* amorphous form of InGaZnO4, H atom (of a hydroxyl; nearest O at 0.981 and 1.80 Å; its O has Ga at 2.02 Å (which has 6 O), In at 2.23 Å (5 O), In at 2.48 Å (5 O)) at interstitial H (charge +1; as a hydroxyl; nearest metals In at 2.3 Å, Ga at 2.4 Å, In at 2.5 Å, Ga at 2.6 Å and Ga at 2.9 Å): DFT (r2SCAN) (remark: such values missed their lab check, which had only other elements; a learned potential made the glass) quadrupole coupling C_Q of ²H 0.241 MHz, field-gradient asymmetry η 0.04